Computed values

## Mg2Cd3In6 (C2/m)
MS2 results
net magnetic moment μ: 0.00 μ_B/atom